{"compound": "rhombohedral InSc2C", "space_group": "R-3m", "method": "DFT-r2SCAN", "elastic stiffness C11 [GPa]": 188, "elastic stiffness C12 [GPa]": 61.2, "elastic stiffness C13 [GPa]": 29.7, "elastic stiffness C33 [GPa]": 188, "elastic stiffness C44 [GPa]": 40.2, "elastic stiffness C14 [GPa]": 17.5}
{"compound": "orthorhombic MgBaO2", "space_group": "Cmcm", "method": "DFT-r2SCAN", "elastic stiffness C11 [GPa]": 177, "elastic stiffness C12 [GPa]": 66.1, "elastic stiffness C13 [GPa]": 45.2, "elastic stiffness C22 [GPa]": 181, "elastic stiffness C23 [GPa]": 49.5, "elastic stiffness C33 [GPa]": 171}
{"compound": "tetragonal CuSiP2", "space_group": "I-42d", "method": "DFT-r2SCAN", "elastic stiffness C11 [GPa]": 108, "elastic stiffness C12 [GPa]": 108, "elastic stiffness C13 [GPa]": 86.4, "elastic stiffness C33 [GPa]": 140, "elastic stiffness C44 [GPa]": 28.4, "elastic stiffness C66 [GPa]": 57.3}
{"compound": "Ni3Cu2Zn4", "space_group": "C2/m", "method": "DFT-r2SCAN", "elastic stiffness C11 [GPa]": 237, "elastic stiffness C12 [GPa]": 144, "elastic stiffness C13 [GPa]": 91.6, "elastic stiffness C22 [GPa]": 208, "elastic stiffness C23 [GPa]": 126, "elastic stiffness C33 [GPa]": 258}
{"compound": "orthorhombic WCrYO6", "space_group": "Pna21", "method": "r2SCAN+U", "elastic stiffness C11 [GPa]": 294, "elastic stiffness C12 [GPa]": 133, "elastic stiffness C13 [GPa]": 75.0, "elastic stiffness C22 [GPa]": 299, "elastic stiffness C23 [GPa]": 113, "elastic stiffness C33 [GPa]": 404}
{"compound": "Cu2ZnAl", "space_group": "Pmm2", "method": "DFT-r2SCAN", "elastic stiffness C11 [GPa]": 191, "elastic stiffness C12 [GPa]": 85.8, "elastic stiffness C13 [GPa]": 125, "elastic stiffness C22 [GPa]": 258, "elastic stiffness C23 [GPa]": 81.4, "elastic stiffness C33 [GPa]": 178}
{"compound": "triclinic C10H14Cd2Cl4CuN4O8", "space_group": "P-1", "method": "r2SCAN+rVV10", "elastic stiffness C45 [GPa]": 5.6, "elastic stiffness C46 [GPa]": 6.8, "elastic stiffness C56 [GPa]": 6.7}
{"compound": "tetragonal GaRh4Fe3", "space_group": "P4/mmm", "method": "DFT-r2SCAN", "elastic stiffness C11 [GPa]": 354, "elastic stiffness C12 [GPa]": 111, "elastic stiffness C13 [GPa]": 177, "elastic stiffness C33 [GPa]": 298, "elastic stiffness C44 [GPa]": 113, "elastic stiffness C66 [GPa]": 52.1}